Calculated properties

Within DFT (LDA), Pb2HfZrO6 (space group I4mm, #107) is found to have an electron effective mass of 0.32 electron masses.
Within DFT-PBEsol, Ag4SnSe2S2 (space group P-421m, #113) is found to have a density of 6.364 g/cm³, a mean distance to the nearest neighbour of 2.538 Å, a lattice constant a of 6.080 Å, a lattice constant c of 10.90 Å and a mean distance from the Sn site to its 4 nearest neighbours of 2.548 Å.
Within DFT-r2SCAN, AgMn2BiO4 (space group P4/nmm, #129) is found to have a largest spin moment on one atom of 4.370 μB.
Co2Ni2Cu (space group R3m) (+1.5% biaxial strain in the (0001) plane) was studied in PET-OMat-S (machine-learned potential), where its volume equals 11 Å³ per atom.
Within DFT-r2SCAN, Ti5CN4 (space group R-3m, #166) (using the Zr5CN4 cell parameters) is found to have a density of states within about 0.2 eV of the Fermi level of 0.564 states/eV per atom.
Within rVV10, PbP (space group C2/m, #12) is found to have a formation energy of 0.1 eV per atom.
Within DFT (LDA), ferroelectric orthorhombic hafnium oxide (+1% uniaxial deformation along [100]) is found to have an energy relative to the unstrained cell of 1.130 meV/atom and a uniaxial stress, positive in tension of 3.425 GPa.
Within rigid-ion Morse (force field), Mg5ZnO6 (space group C2/m) (+2.4% biaxial strain in the (001) plane) is found to have a volume of 10 Å³ per atom.
Within HSE06+D3(BJ), 2H-copper aluminum oxide ((0001) biaxial strain, ε = -1.2%) is found to have a calculated band gap of 3.4 eV.
Within SevenNet-0+D3(BJ) (machine-learned potential), CuZrWO6 (space group P42nm, #102) is found to have a volume of 12 Å³ per atom.
Measurements on Si3N4 (amorphous) find a band gap of 5.0 eV (approximate value). willemite-II silicon nitride was studied in HSE06@PBE, where its calculated band gap equals 5.5 eV.
Within RPBE, Ga2PSb (space group P3m1, #156) is found to have a volume of 27 Å³ per atom.